formula; system; method; remark; result
Si segregated at the Σ7 (321)[1̄11] symmetric tilt grain boundary in fcc Cu; areal solute density 1/0.96 nm⁻²; PBEsol; the same calculation in r2SCAN missed its lab check; lowest segregation energy, referenced to a substitutional site in bulk Cu (negative values favour segregation) -0.39 eV
Ar at the coincidence-site-lattice (CSL) interface of Cu(111) and trigonal Ta₂N(0001) with Ta termination; one impurity atom per 0.72 nm², near-coincidence match of 13:9 surface cells, in-plane rotation 13.9°, misfit accommodated by straining Ta₂N -1.2% and -1.2%; PBEsol; "not checked against measurements; an idealized interface, with no sites tried inside the Ta2N"; lowest segregation energy, referenced to a substitutional site in bulk Cu (negative values favour segregation) -0.35 eV
Ru at the Cu(111)/α-Al₂O₃(0001) coincidence interface with O-terminated α-Al₂O₃; one impurity atom per 0.72 nm², near-coincidence match of 13:4 surface cells, in-plane rotation 13.9°, misfit accommodated by straining Al₂O₃ -4.2% and -4.2%; RPBE; "not checked against measurements; an idealized interface, with no sites tried inside the Al2O3; the host has moments that may be an artifact"; lowest segregation energy, referenced to a substitutional site in bulk Cu (negative values favour segregation) -0.84 eV
interfacial Pd at coincident Cu(111)/Ti(0001); substitution at the most compressed Cu site, one solute atom every 0.66 nm², surface cells coinciding 4:3, rotation angle 30°, Ti strained -0.6%/-0.6%; r2SCAN; "not checked against measurements; an idealized interface, with no sites tried inside the Ti"; E_seg relative to a substitutional site in bulk Cu (negative if bound) -0.01 eV